Computed values

HISS predicts that Mo13 Nb2 Ta1 in P4/mmm has a mixing enthalpy with respect to Pm3̄m Nb₃Mo₁₃ and Pm3̄m Ta₃Mo₁₃ of 0.285 meV/atom.
DFT-LDA predicts that a sheet of Bi2SSeI2 in Pm (1 layer) (remark: doubtful: it includes the strain energy of another functional's geometry) has a formation energy of -0.54 eV/atom.